Computed values

Within r²SCAN, IrIn2 (Fddd, #70) is found to have a formation energy of -0.3 eV per atom.
Within HSE, TlYTe2 (R-3m) is found to have a calculated least direct gap of 1.92 eV.
Within GGA-PBE, the (001) surface of CsRu2Se2 (I4/mmm) (another cut) is found to have a surface energy of 0.4 J/m².
Within r²SCAN, RbCdAlF6 (F-43m) is found to have a hole self-trapping energy of 1.43 eV and a depth of the self-trapped hole's level of 3.69 eV.
Within r²SCAN, Sm3ReO8 (P21/c, #14) is found to have a depth of the self-trapped hole's level of 1.60 eV and a hole self-trapping energy of 0.69 eV.
Within our DFT code (r2SCAN), GaN doped to 10^18 cm⁻³ with magnesium and grown at 1050 °C with the anion chemical potential a fraction 0 of the way from the anion-poor to the anion-rich limit is found to have a Fermi level at 300 K of 0.180 eV and an acceptor level of 0.218 eV.
Within PET-MAD, the (1 1 0) VCr3B4 surface (Cm, #8) is found to have a transition-state energy for splitting H2O by a learned potential, which relaxed the structures of 0.05 eV, an adsorption energy of whole H2O by a learned potential, which relaxed the structures of -0.81 eV and an energy of H2O's fragments side by side by a learned potential, which relaxed the structures of -0.66 eV.
Within HSE06+D3, HgBrCl (Pmmn) is found to have a calculated band gap of 2.5 eV.
GaP, doped with 10^18.5 cm⁻³ Zn, grown at 900 °C with anion share 0.5 was studied in VASP (PBEsol with hybrid band edges), where its log10 of the holes per cm³ equals 18.35, its acceptor level equals 0.0451 eV, its log10 of the compensating charge per cm³ equals 16.04, its log10 of the solubility per cm³ equals 19.90 and its supersaturation equals -0.442 eV.
Within an optimally tuned hybrid with spin-orbit coupling, KTl2InCl4 (Imm2, #44) is found to have a calculated band gap of 2.3 eV.
Within r2SCAN, with faces that PET-OMat relaxed and DFT didn't, CaCu2O4 (I41/amd, #141) (face: (0 0 1)) is found to have a formation energy of a 5 nm particle, from slabs that a learned potential alone relaxed of -1.361 eV per atom.
Within our DFT code (r2SCAN), SnO doped to 10^19.6 cm⁻³ with sodium and grown at 400 °C with the anion chemical potential a fraction 1 of the way from the anion-poor to the anion-rich limit (remark: in holes, at the solubility limit) is found to have a log10 of the doping limit per cm³ of 19.58.